Simulation summary

- aqueous cleavage of the Si-As bond of SiF3-AsH2 (a cluster model of arsenic-doped silicon) by F⁻, 1 M etchant, 3 more waters treated explicitly, associative channel: ωB97M-V/SMD//B3LYP-D4 (remark: this method missed its lab check; the change with temperature is unreliable) Gibbs energy of activation at 80 °C taken as the largest increase from the reactants or any preceding minimum 49.0 kJ/mol, common logarithm of the transition-state theory (TST) rate per bond per second in 1 molar etchant at 80 °C 5.6